Crystal; Symmetry; Method; Bulk modulus [GPa]
Al₂In; No. 139; PET-OMAD-S (machine-learned potential); 57